## AgCdGaS<sub>3</sub> (Cm, monoclinic)
HSE06 results
computed direct band gap: 1.56 eV